DFT results

Task: estimate the ωB97M-V//r²SCAN+rVV10 result for the reaction O-H* + ZnEt2 → O-ZnEt* + C2H6 (first ligand exchange) on hydroxylated m-HfO2(-111) (2.3 terminal OH, 2.3 bridging OH and 2.3 H2O per nm²) (in-plane supercell area 1.31 nm²) (remark: not checked against measurements; other bonds change too).
Answer: reaction energy from separated reactants to separated products -1.37 eV, reaction energy ΔE, separated reactants → adsorbed products (before desorption) -1.69 eV and energy of desorption of the gaseous product 0.32 eV

Q: What does DFT (r2SCAN) give for a C–O defect pair (C_i–O_i) in 4H-SiC (4H polytype, charge -2, C1 symmetry, local vibrational mode: the highest of 4 found about its light atoms)?
A: The harmonic vibrational frequency is 1339 cm-1, the harmonic vibrational wavenumber after ¹²C → ¹³C isotopic substitution of the defect's C is 1313 cm-1 and the wavenumber ν̃ in the harmonic approximation (C-13 replacing one C-12 atom 1.47 Å away from the defect's C) is 1318 cm-1.

Q: What does DFT (r2SCAN) give for an N vacancy with added H near the interface of Si3N4 on Si(001) (0.3 Å into the amorphous Si3N4 from interface 1) (remark: one site in one model; the passivant doesn't stay bonded at the defect; the defect moves or rebonds away from this site; includes a wider rearrangement of the stack; its depth differs with its charge; the same calculation in HSE06 missed its lab check)?
A: The Fermi energy relative to the Si VBM at which charge states +2 and 0 are equally stable is 0.55 eV.

Task: estimate the HSE06 on r²SCAN geometries result for an O atom (bonded to 1 Ga and 3 Zn; 2.44 Å from the defect) at an O vacancy holding one H (charge +1; as H on metal; the missing O was bonded to 2 In and 2 Zn; nearest metals In at 1.9 Å, Zn at 2.0 Å, Zn at 2.2 Å, In at 3.0 Å and Ga at 3.0 Å) in a-In–Ga–Zn–O with cation ratio In:Ga:Zn = 1:1:4 (remark: such values missed their lab check; a learned potential made the glass; the sign means little, as η is near 1).
Answer: ¹⁷O QCC (C_Q) 3.18 MHz

Q: What does ωB97X-D3(BJ) give for the gas-phase reaction HfCpCl3 + Si(OH)(NH2)3 → Hf(OSi(NH2)3)CpCl2 + HCl (second reactant: a molecular model of a silanol on nitride; surface modeled: silicon nitride) (remark: the new group bends back onto the metal, which a surface may not allow)?
A: The change in entropy from reactants to products at 298 K and 1 bar is -67.4 J/(mol K) and the zero-point energy difference (products minus reactants) is -5.2 kJ mol⁻¹.

Task: estimate the r²SCAN with HSE06 band edges result for a Cl interstitial defect (Cl_i) in rhombohedral LiNbO3 (R3c) (optimal growth conditions for doping, Cl at -1.2 eV on a chemical-potential scale where the pure element is 0) (remark: a lower state may be missing; the guest may have taken a host atom's site; an unsure finite-size correction; not checked against measurements).
Answer: formation energy at the VBM for charge state +5 -4.53 eV

Q: What does hybrid DFT (HSE06) give for a substitutional Mo impurity at the Al site (Mo_Al) in alpha-Al2O3 (R-3c) (charge +2, spin 1/2, about C1 symmetry, nucleus: Al with 6 O at 1.80 to 2.06 Å, 2.89 Å from the atom with the most spin)?
A: The aluminum-27 nuclear quadrupole coupling eQV_zz/h is -3.30 MHz, the EFG asymmetry parameter η is 0.31, the ∫(ρ↑ − ρ↓) dV over the atom's Voronoi cell is 0.004 electrons, the integrated s spin density inside the atomic PAW sphere is 0.002 electrons and the N_p↑ − N_p↓ in the atom's PAW sphere is 0.001 electrons.

Q: What does optB88-vdW//rev-vdW-DF2 give for the bond scission step CH2CH* → C2H2* + H* on the Al/Rh-terminated (110) facet of RhAl decorated with Al adatoms at 15.8 nm⁻² (slab cell with a surface area of 1.01 nm²) (remark: the same calculation in rev-vdW-DF2 missed its lab check on clean surfaces' barriers; the surface itself rearranges)?
A: The activation energy (E_a) relative to the adsorbed reactant state is 0.96 eV and the reverse activation barrier from the separately adsorbed products is 0.79 eV.